Computed values

crystal	space group	case	theory	remark	result
quartz (SiO2)	P3221	Au_i defect, charge +1, atom: Au with 2 O at 2.07 Å, part of the defect	HSE06 ΔSCF on r2SCAN geometries	such values missed their lab check, which had only other elements; the frozen core may make Au's shifts too large	Au 4f BE shift referenced to the gold-on-silicon defect with charge -3 5.44 eV
β-Si3N4	P63/m	Ar_i defect, most stable configuration on the diffusion path	r²SCAN	not checked against measurements	relaxation volume in charge state 0 5.4 Å^3